Simulation summary

1. fluorinated anatase TiO2(001), with 4.7 terminal F per nm², after replacing 4.7 O per nm² by 2 F each, 1.28 nm² cell: r²SCAN+rVV10 (remark: a rebuilt layer, which a real surface needn't reach) mean Bader charge before the modification (surface Ti bonded to 1 F of the added atoms) 2.36 e, mean Bader charge after the modification (surface Ti bonded to 1 F of the added atoms) 2.38 e, mean length of the intact back bonds to O before the modification (surface Ti bonded to 1 F of the added atoms) 1.946 Å, mean length of the intact back bonds to O after the modification (surface Ti bonded to 1 F of the added atoms) 1.942 Å
2. tetragonal SrTiO3(001) with TiO2 termination, initially bare, after exchange of 2.5 O/nm², each for 2 Br, surface unit cell of 1.21 nm²: r²SCAN+rVV10 (remark: a rebuilt layer, which a real surface needn't reach) mean Bader charge before the modification (surface Sr bonded to 1 Br of the added atoms) 1.62 e, mean Bader charge after the modification (surface Sr bonded to 1 Br of the added atoms) 1.63 e, mean length of the intact back bonds to O before the modification (surface Sr bonded to 1 Br of the added atoms) 2.689 Å, mean length of the intact back bonds to O after the modification (surface Sr bonded to 1 Br of the added atoms) 2.802 Å
3. Ru(10-10) + 13.1 H/nm² (adsorbed on the bare surface), surface unit cell of 0.92 nm²: r²SCAN+rVV10 (remark: r2SCAN+rVV10's magnetism here may be an artefact) mean Bader charge before the modification (surface Ru bonded to 1 H of the added atoms) -0.03 e, mean Bader charge after the modification (surface Ru bonded to 1 H of the added atoms) 0.11 e, mean length of the intact back bonds to Ru before the modification (surface Ru bonded to 1 H of the added atoms) 2.642 Å, mean length of the intact back bonds to Ru after the modification (surface Ru bonded to 1 H of the added atoms) 2.646 Å
4. β-phase Si3N4(10-10) with 4.5 nm⁻² NH2 and 4.5 nm⁻² NH, with 1.5 nm⁻² NH2 exchanged for Br, surface unit cell of 1.32 nm²: r²SCAN+rVV10 mean Bader charge before the modification (surface Si bonded to 1 Br of the added atoms) 3.21 e, mean Bader charge after the modification (surface Si bonded to 1 Br of the added atoms) 3.10 e, mean length of the intact back bonds to N before the modification (surface Si bonded to 1 Br of the added atoms) 1.733 Å, mean length of the intact back bonds to N after the modification (surface Si bonded to 1 Br of the added atoms) 1.721 Å
5. 7.5 H/nm² adsorbed on the initially bare 4H-SiC (11-20) surface, surface unit cell of 1.07 nm²: r²SCAN+rVV10 mean Bader charge before the modification (surface Si bonded to 1 H of the added atoms) 2.76 e, mean Bader charge after the modification (surface Si bonded to 1 H of the added atoms) 2.89 e, mean length of the intact back bonds to C before the modification (surface Si bonded to 1 H of the added atoms) 1.794 Å, mean length of the intact back bonds to C after the modification (surface Si bonded to 1 H of the added atoms) 1.873 Å
6. initially bare ZrN(100) after substitution of 4.8 N per nm², each by 2 O, surface unit cell of 0.84 nm²: r²SCAN+rVV10 (remark: a rebuilt layer, which a real surface needn't reach) mean Bader charge before the modification (surface Zr bonded to 1 O of the added atoms) 1.92 e, mean Bader charge after the modification (surface Zr bonded to 1 O of the added atoms) 2.01 e, mean length of the intact back bonds to N before the modification (surface Zr bonded to 1 O of the added atoms) 2.284 Å, mean length of the intact back bonds to N after the modification (surface Zr bonded to 1 O of the added atoms) 2.277 Å